First-principles data

| compound | symmetry | case | functional | remark | calculated band gap [eV] |
|---|---|---|---|---|---|
| Ba₂SnPbRh₂Ge₄ | Amm2 | - | rev-vdW-DF2 | - | 0.00 |
| FeCoNi₂(101̄0) | P3̄m1 | 4.3-Å-thick slab | HSE06 | - | 0.00 |
| CrSeBr | Pmmn | - | r²SCAN+rVV10 | - | 0.52 |
| Ta2MoCo | P4/mmm | - | vdW-DF-C09 | - | 0.00 |
| MgCdZn₂Te₄(112̄0) | P3m1 | 4.4-Å-thick slab | HSE06 | - | 3.41 |
| CaY₂Au₂ZnIn₃ | Imm2 | - | PBEsol | - | 0.00 |
| PdAuIn4 | P4/mmm | - | HISS | - | 0.00 |
| HgP₂(001) | P4₃2₁2 | 14.7-Å-thick slab | LDA | - | 1.40 |
| Y5TiN6 | C2/m | (010) surface, 10.1 Å film | LDA | - | 0.00 |
| CsIF | I4/mmm | - | HSE06 | - | 3.02 |
| HfPdNi | I4mm | - | HSE06 | - | 0.00 |
| V9Ir | C2/m | - | HSEsol+SOC | - | 0.00 |
| WTlOBr₄ | C2/m | - | rev-vdW-DF2 | doubtful: it relaxed to a cell whose proportions differ from the given one's by over 8% | 0.00 |
| SnGe₄Te₅(010) | Cm | 4.2-Å-thick slab | r²SCAN+rVV10 | - | 0.47 |
| ZrCoNiIn | F-43m | - | HSE06 | - | 0.00 |
| Co₅Se₈(001) | F4̄3m | 9.7-Å-thick slab | r2SCAN | - | 0.00 |
| PtV₂Te₆ | C2/m | two-dimensional (2D) nanosheet, 1-layer | HSE06+D3(BJ) | - | 0.00 |
| NbPd₂(110) | I4/mmm | 4.7-Å-thick slab | HSE06 | - | 0.00 |
| Y₄RuIr₂ | R3̄m | - | PBEsol+DMFT | - | 0.00 |
| Sr₂Ag₂TeSBr₂ | Imma | - | r2SCAN | - | 1.27 |
| CuIn₅(100) | I4/mcm | 10.4-Å-thick slab | r2SCAN | - | 0.00 |
| MgScRhPd(110) | F4̄3m | 8.9-Å-thick slab | HSE06 | - | 0.00 |
| In₄GaAs₄Sb(010) | Cm | 6.5-Å-thick slab | HSE06 | - | 0.94 |
| Ga₂In₃BAsSb₅ | Pmm2 | - | PBEsol | - | 0.00 |